Calculated properties

* MgHgS2 (R-3m), under biaxial strain of +0.5% in the (0001) plane: PBEsol (remark: without LO-TO splitting) ω_max(Γ) 381 cm⁻¹